Calculated properties

Q: What does DFT-r2SCAN give for HgPbMn2Te4 (space group C2/m)?
A: The mean atomic volume is 28 Å³/atom.

Task: estimate the DFT (LDA) result for Cs2NaAgF6 (space group Fm-3m).
Answer: mean atomic volume 16 Å³/atom

Task: estimate the SevenNet-0 (machine-learned potential) result for TaRhCoCd (space group I-4m2) (remark: doubtful: it relaxed to a cell whose proportions differ from the given one's by over 8%).
Answer: mean atomic volume 16 Å³/atom

Q: What does rev-vdW-DF2 give for TaW2MoSe8 (space group Imm2)?
A: The mean atomic volume is 21 Å³/atom.

Q: What does TM give for L12 FePd3 (space group Pm-3m)?
A: The mean atomic volume is 14 Å³/atom.

Task: estimate the PET-OMat-S (machine-learned potential) result for FeCoGa (space group P3m1).
Answer: mean atomic volume 12 Å³/atom

Q: What does PBEsol+D3(BJ)-ATM give for GeSe2 (space group I-42d) (at 4 GPa)?
A: The mean atomic volume is 22 Å³/atom.

Task: estimate the DFT-r2SCAN result for Ti3WRu3Co (space group P4mm).
Answer: mean atomic volume 14 Å³/atom